Computed values

LDA (VWN) run on α-cesium lead iodide (Pm-3m, cubic) finished: hole mass (harmonic mean over directions) = 0.135 m_e
r2SCAN meta-GGA run on orthorhombic ScCdInO4 (Imma, orthorhombic), -1.5% strain applied along the [100] axis (remark: doubtful) finished: hole mass (harmonic mean over directions) = 2.889 m_e
DFT (PBEsol) run on Pb5Se2Te3 (C2/m) (remark: doubtful) finished: hole mass (harmonic mean over directions) = 0.104 m_e
DFT (PBEsol) run on Ba3ZrSn2O9 (P-3m1) (remark: doubtful) finished: hole mass (harmonic mean over directions) = 1.068 m_e
DFT (PBEsol) run on hexagonal BaSnGe3O9 (P-6c2, hexagonal), +1.2% (10-10) biaxial strain (remark: doubtful) finished: hole mass (harmonic mean over directions) = 3.284 m_e
r2SCAN meta-GGA run on cubic Pb2AlBiO6 (Fm-3m, cubic) (remark: doubtful) finished: hole mass (harmonic mean over directions) = 1.382 m_e
mBJ run on tetragonal Ge2ZrHfO6 (P4/mmm, tetragonal) (remark: doubtful) finished: hole mass (harmonic mean over directions) = 1.760 m_e
DFT-LDA run on orthorhombic Cd2Be2S3Se (Pmm2, orthorhombic) (remark: doubtful) finished: hole mass (harmonic mean over directions) = 0.423 m_e
PBE+D3 run on cubic Li5AsO (F-43m, cubic) finished: hole mass (harmonic mean over directions) = 0.223 m_e
DFT (PBEsol) run on orthorhombic Na2TaNbO6 (Pmm2, orthorhombic), 9 GPa (remark: doubtful) finished: hole mass (harmonic mean over directions) = 1.559 m_e
DFT (PBE) run on monoclinic Ca4SnPbO8 (P2/m, monoclinic), -1% (100) biaxial strain (remark: doubtful) finished: hole mass (harmonic mean over directions) = 2.377 m_e
DFT (PBE) run on rhombohedral Cd5SeTe4 (R3m, rhombohedral) finished: hole mass (harmonic mean over directions) = 0.117 m_e
PBE+D3(BJ) run on tetragonal H4ScNF4 (I4/mcm, tetragonal), 6 GPa (remark: doubtful) finished: hole mass (harmonic mean over directions) = 1.433 m_e
PBE+D3(BJ) run on rhombohedral CuBiAsCl (R3m, rhombohedral) finished: hole mass (harmonic mean over directions) = 0.736 m_e
r2SCAN meta-GGA run on rhombohedral yttrium orthoaluminate (R32, rhombohedral), uniaxial ε_[1-100] = +2.4%, ε⊥ = 0 (remark: doubtful) finished: hole mass (harmonic mean over directions) = 1.730 m_e
DFT (PBEsol) run on LaCN2Cl (P21/m) (remark: doubtful) finished: hole mass (harmonic mean over directions) = 0.853 m_e
DFT (PBEsol) run on tetragonal Cs2Pb2Cl3I3 (P-4m2, tetragonal) finished: hole mass (harmonic mean over directions) = 0.160 m_e
r2SCAN meta-GGA run on SnHfO2S (P4/mmm) finished: hole mass (harmonic mean over directions) = 0.132 m_e
PBE+D3(BJ) run on monoclinic CsLuC2O6 (C2/c, monoclinic) (remark: doubtful) finished: hole mass (harmonic mean over directions) = 2.978 m_e
DFT (PBE) run on Li2BiNbO6 (Amm2), +1.5% uniaxial strain along [010] finished: hole mass (harmonic mean over directions) = 3.111 m_e, energy relative to the unstrained cell = 0.464 meV/atom, uniaxial stress, positive in tension = 0.787 GPa
DFT (PBE) run on orthorhombic CsAuAgCl3 (Ama2, orthorhombic) (remark: doubtful) finished: hole mass (harmonic mean over directions) = 3.336 m_e
DFT-LDA run on monoclinic Sc2InBiO6 (Cm, monoclinic) finished: hole mass (harmonic mean over directions) = 1.628 m_e
DFT (PBE) run on monoclinic Mg6SnZnSe8 (C2/m, monoclinic), -3% biaxial strain in (001), no Poisson relaxation (remark: doubtful: the gap is so narrow that the bands may be inverted) finished: hole mass (harmonic mean over directions) = 0.598 m_e
PBE+D3 run on monoclinic HgP2 (P21/c, monoclinic) (remark: doubtful: the gap is so narrow that the bands may be inverted) finished: hole mass (harmonic mean over directions) = 0.195 m_e